Task: estimate the r2SCAN result for C on N's site next to O on N's site in BN [F-43m] (charge 0, Cs symmetry).
Answer: mean separation of the defect's carbon atom from 4 neighbouring boron atoms 1.547 angstrom, mean separation of the defect's oxygen atom from 3 neighbouring boron atoms 1.618 angstrom and net spin magnetic moment 0 μB

Q: What does HSE06 on r2SCAN geometries give for an O atom (bonded to 2 In and 1 Ga; to 3 In and 1 Ga without the defect; 2.31 Å from the defect) at an O vacancy (charge +2; the missing O was bonded to 2 In and 1 Ga; nearest metals Ga at 2.1 Å, In at 2.2 Å, In at 2.3 Å, In at 3.2 Å and Zn at 3.3 Å) in amorphous In-Ga-Zn-O (In:Ga:Zn = 3:1:1) (remark: such values missed their lab check; a learned potential made the glass; includes a lasting rearrangement of the glass)?
A: The nuclear quadrupole coupling constant C_Q of ¹⁷O is 5.00 MHz.